DFT results

Compound, Symmetry, Case, Method, Remark, Result
"hydroxylated α-cristobalite SiO2(101) (single silanols, 4.9 OH/nm²)", -, "surface O atom (bonded to Si, and to Hf of the adsorbate; 0.3 Å below the adsorbate-free surface's top heavy atom) beside the adsorbed product of the step O-Hf(NEtMe)3* → O-Hf(NEtMe)(NMeCHMe)* + HNEtMe (earlier: Hf(NEtMe)4 binds at O-H and loses NEtMe as HNEtMe), θ = 0.61 nm⁻²", r2SCAN ΔSCF on r2SCAN+rVV10 geometries, "its lab check passed, but had no case like this; the product may have lower forms", "O 1s core ionization energy (relative to the vacuum level of the surface with no adsorbate, calibrated using one experimental peak) 536.30 eV; XPS chemical shift of O 1s from the substrate component -1.67 eV; initial-state contribution to the substrate-referenced oxygen 1s binding-energy shift -1.02 eV; final-state (screening) contribution to the O 1s binding energy shift from the substrate line -0.65 eV"
interstitial hydrogen in amorphous indium tungsten oxide (In:W = 14:1), -, "simulation cell of 156 atoms, sample ID 1, Fermi level at the conduction band bottom, energies vs. ½H2", HISS, "a learned potential made the glass; the activation energy is too high, to judge by measurements", "formation plus migration energy for long-range diffusion, from the lowest-energy site, charge state +1 0.22 eV"
*CH3CH2C(O)CHCHCHC + *O → *CH3CH2C(O)CHCCHC + *OH on Ru(0001), -, -, rev-vdW-DF2, not checked against measurements, energy of reaction with all species adsorbed separately 0.47 eV
ZnInGaO4, R3m, "W on Zn's site, ordered model, charge +4, no free-carrier scattering, 1e20 defects/cm³, averaged over directions", PBEsol (partly with r2SCAN force constants) + T-matrix and Boltzmann transport, "the same calculation in r2SCAN missed its lab check on dopants that give free carriers; the defect's scattering is probably a little low; the real, disordered material conducts heat much less well", lattice thermal conductivity κL at 300 K including only the force-constant perturbation of the defect 15.7 W/m·K